First-principles data

## Mg3NiO4 (space group No. 221), temperature: 300
Boltzmann equation in r²SCAN+U results
remark: without scattering by spins
minimum over directions of the lattice thermal conductivity κl at 300 K from Boltzmann transport using r2SCAN with a Hubbard U correction: 39.13 W/(m K)
κ_lat anisotropy ratio (max/min) at 300 K from BTE calculations using r2SCAN with a Hubbard U correction: 1.00

## O1-CoO2 (space group P-3m1)
Boltzmann equation in r²SCAN+U+rVV10 results
remark: without scattering by spins
minimum over directions of the lattice thermal conductivity κl at 300 K from Boltzmann transport using r2SCAN with a Hubbard U correction: 5.88 W/(m K)
κ_lat anisotropy ratio (max/min) at 300 K from BTE calculations using r2SCAN with a Hubbard U correction: 40.16
average κL at 300 K (r2SCAN+U+vdW): 159.26 W/(m K)

## BaCoTeO6 (space group No. 149)
Boltzmann equation in r²SCAN+U results
remark: without scattering by spins
minimum over directions of the lattice thermal conductivity κl at 300 K from Boltzmann transport using r2SCAN with a Hubbard U correction: 4.32 W/(m K)
average lattice thermal conductivity at 300 K (r2SCAN+U): 6.54 W/(m K)